| Formula | Symmetry | System | Method | Softest optical mode frequency at q = 0 (negative if unstable) [cm-1] |
|---|---|---|---|---|
| Cu2HfP2 | No. 164 | -1.5% biaxial strain in the (0001) plane | HSE06 hybrid DFT | 111.1 |
| Sc2Rh4Zn2B | No. 139 | - | MACE-MPA-0 (machine-learned potential) | 87.37 |
| Ru2PtNiAl4 | No. 99 | - | MACE-MPA-0 (machine-learned potential) | 73.10 |
| C2H6Cl2SO | No. 4 | at 2 GPa | r2SCAN+D3(BJ) | 47.94 |